Calculated properties

When the reaction Si-H* + RuCpEt(CO)2 → Si-Ru(C5H5)(CO)2* + C2H6 (RuCpEt(CO)2 = dicarbonyl(cyclopentadienyl)(ethyl)ruthenium) on 2×1-reconstructed Si(100) with both atoms of each dimer terminated by one H apiece (surface cell area 1.18 nm²) is calculated with optB88-vdW//r2SCAN+rVV10 (remark: r2SCAN+rVV10 missed its lab check on barriers; a lower path may exist), the activation barrier from the adsorbed state is 2.03 eV and the transition-state energy relative to the separated reactants is 1.35 eV.
We ran DLPNO-CCSD(T)/CBS//B3LYP-D4 plus ωB97M-V/SMD solvation on Si-Cl acid hydrolysis of SiH₂(SiH₃)-Cl with H₃O⁺ (halogen-etched Si cluster model, aqueous) (3 extra explicit H2O, [etchant] = 1 M, associative pathway) (remark: this method missed its lab check; probably too high, as the hydronium must stay beside the bond) and found that its Gibbs free energy barrier at 25 °C (largest rise from the reactants or any preceding minimum) is 77.9 kJ/mol and its log10(k_Eyring/s⁻¹) per bond at 25 °C with 1 mol/L etchant is -0.9.
We ran r²SCAN on an O atom (neighbours Ga at 1.86 Å (which has 4 O), In at 2.14 Å (4 O), In at 2.14 Å (5 O); 2.61 Å from the defect) at an O vacancy (charge +1; the missing O was bonded to 2 In, 1 Ga and 1 Zn; nearest metals Ga at 1.9 Å, Zn at 2.0 Å, In at 2.2 Å, In at 2.3 Å and Ga at 3.7 Å) in InGaZnO₄ (amorphous, quench rate = 270 K/ps) (remark: not checked against measurements; a learned potential made the glass; it may ionize in a larger cell; this form is never the stable one in HSE06) and found that its Fermi contact coupling A_iso of ¹⁷O is -124 MHz, its principal ¹⁷O HFCC (smallest in magnitude) is -119 MHz, its ¹⁷O hyperfine principal value (intermediate in magnitude) is -120 MHz and its principal ¹⁷O HFCC (largest in magnitude) is -132 MHz.
When an In atom (bonded to 5 O; 3.94 Å from the defect) at interstitial H (charge -1; as a hydroxyl; nearest metals Zn at 2.4 Å, Ga at 2.9 Å, In at 2.9 Å, In at 2.9 Å and In at 3.0 Å) in In-Ga-Zn oxide (amorphous, 2:1:1 metal atomic ratio) is calculated with LAK on r2SCAN geometries (remark: such values missed their lab check, which had only other elements; a learned potential made the glass; it may ionize in a larger cell; metals trap two of the electrons, and in HSE06 such forms are almost never as stable as charge +1), the QCC C_Q for In-115 is -317 MHz.
When the dissociative (e,2e) reaction of gas-phase BiCl₃ leading to neutral BiCl₂ and the Cl⁺ ion is calculated with B2GP-PLYP-D3(BJ)//ωB97X-D3(BJ) (remark: not checked against measurements), the thermochemical onset at 0 K is 15.93 eV.
We ran optB88-vdW//rev-vdW-DF2 on the elementary step CH₃C(CH₃)C(CH₃)CH₃* + * → CH₃C(CH₂)C(CH₃)CH₃* + H* on Ru(101̄5) (remark: not checked against measurements) and found that its reaction energy for separately adsorbed reactants and products is -0.49 eV.
When the dissociation step *Ti(NH)F₄ → *TiF₄ + *NH on the (100) facet of TiN terminated by both N and Ti is calculated with rev-vdW-DF2 (remark: the barrier may be too low, as DFT didn't follow the whole path), the stretched Ti-N bond length in the TS geometry (bond breaking) is 3.04 Å, the TS imaginary mode frequency with a frozen slab (absolute value) is 110 cm-1, the net atomic Bader charges summed over the adsorbate in the transition state is -1.52 e and the ZPVE correction to the forward barrier height is -0.02 eV.
We ran r2SCAN+rVV10//rev-vdW-DF2 on the reaction Si3H8* → SiH3SiH2* + SiH3* on Co/Si-terminated CoSi(100) (remark: not checked against measurements; an adsorbate has partly split; the slab's lower magnetic state isn't used) and found that its reaction energy for separately adsorbed reactants and products is -0.43 eV.
When one Cl2 molecule in densified SiO₂ glass (at one cell's limiting aperture, a ring window of 9 Si and 9 O atoms, centered 1.81 Å from the closest atom of the undeformed glass, nearest contact Cl–O 2.54 Å) is calculated with rev-vdW-DF2 on r2SCAN+rVV10 geometries (remark: not checked against measurements; the glass is a bond-switching model; for the intact gas, which may also react with the glass), the permeation energy barrier ΔE_perm (top of the easiest pathway through the glass, with the free gas as zero) is 3.35 eV and the diffusion activation energy E_D (maximum along the most favourable pathway through the glass, measured from the most stable site) is 2.88 eV.
When monoclinic HfO₂ with a (1̄03) twin boundary is calculated with GGA-PBEsol (remark: from thin grains and few k-points, so it can be tenths of an eV off; the two grains' band edges are offset, which narrows the gap; a lower structure may exist; may depend on the cell's size), the highest occupied level relative to the bulk valence band maximum is 0.16 eV and the E_LUL − E_CBM,bulk is -0.05 eV.
When an ordered monolayer of the carboxylic acid C19H38O2 (R-COOH → RCOO* + H*, R = octadecyl, H* on a surface anion) on bare Cu2O(111) (3.23 molecules per nm², 1 per cell) is calculated with rev-vdW-DF2 (remark: this kind of calculation missed its lab check; such tilts were far too large; a non-stoichiometric surface may be more stable; protons moved, so the layer isn't quite the equation's product; includes a rearrangement of the surface), the chain tilt with respect to the substrate normal is 52 degrees.
When interstitial F next to interstitial H in CaF2 (Fm-3m) (charge 0, atom: F with 1 H at 1.00 Å, 8 F at 2.32 to 2.47 Å and 5 Ca at 2.63 to 2.85 Å, part of the defect) is calculated with PBEsol ΔSCF on r2SCAN geometries (remark: such values missed their lab check, which had only other elements), the F 1s XPS chemical shift relative to the defect-free host is 1.81 eV.